crystal, symmetry, system, theory, average volume per atom [Å3/atom]
Fe2Pt5Ni3, C2/m, -2% uniaxial strain along [010], GGA-PBEsol, 13.1
Ti6AlInN2, "P4/mmm, no. 123", -, GGA-PBEsol, 14.0